Simulation summary

PBEsol ΔSCF on r²SCAN geometries predicts that the Te_As–Zn_Ga center in CuAu-type InGaAs2 (In and Ga in alternate (001) planes (the real alloy is mostly random), charge 0, atom: Te with 1 Ga at 2.69 Å, 1 Zn at 2.74 Å and 2 In at 2.82 to 2.83 Å, part of the defect) (remark: such values missed their lab check, which had only other elements; one k-point can split like atoms by about 0.3 eV) has a Te 3d core-level binding energy shift relative to substitutional Te on the As site in charge state +1 of -0.36 eV.
PBEsol ΔSCF on r²SCAN geometries predicts that Zr on Cd's site in zinc-blende CdTe in F-43m (charge +2, atom: Te with 1 Zr at 2.78 Å and 3 Cd at 2.98 Å, 2.8 Å from the defect) (remark: such values missed their lab check, which had only other elements) has a change in tellurium 3d binding energy from its perfect-crystal value of 0.69 eV.